formula	space group	system	theory	surface energy [J/m2]
Ca3LaIn4	R-3m	(0001) surface	r2SCAN+rVV10	0.95